DFT (PBEsol) predicts that Al diffusion along the coincidence interface of Ru(0001) with Ta-terminated WC-type TaN(0001) (matched at 16:13 surface cells, rotated by 13.9°, TaN strained by 2.2% and 2.2%) (remark: the same calculation in r2SCAN missed its lab check; an idealized interface) has a substitutional Al energy relative to the most stable Al site there of 0.00 eV and a substitutional aluminum–ruthenium vacancy pair energy relative to the most stable aluminum state there of 1.43 eV.

DFT (PBEsol) gives Al diffusion along the coincidence interface of Ru(0001) with Si-terminated 3C-SiC(111) (periodic interface cell with 4:3 surface cells, 30° between the lattices, SiC strain 1.4% × 1.4%) (remark: the same calculation in r2SCAN missed its lab check; an idealized interface) a substitutional Al energy relative to the most stable Al site there of 0.00 eV and a substitutional aluminum–ruthenium vacancy pair energy relative to the most stable aluminum state there of 2.04 eV.

r2SCAN meta-GGA gives Al diffusion along the symmetrical [1-10] tilt boundary (Σ = 3, (112) boundary plane) in face-centred cubic Rh (remark: this method missed its lab check) a substitutional Al energy relative to the most stable Al site there of 0.00 eV, a substitutional aluminum–rhodium vacancy pair energy relative to the most stable aluminum state there of 1.50 eV and an energy penalty for Al as an interstitial or interstitialcy relative to its most stable state there of 1.58 eV.

r2SCAN meta-GGA gives interfacial diffusion of Al at the Cu(111)/Mo(110) coincidence interface (CSL-type match of 10:8 surface cells, in-plane rotation 5.3°, Mo strain 0.3% and -1.7%) (remark: this method missed its lab check; an idealized interface) a substitutional Al energy relative to the most stable Al site there of 0.00 eV and a substitutional aluminum–copper vacancy pair energy relative to the most stable aluminum state there of 0.91 eV.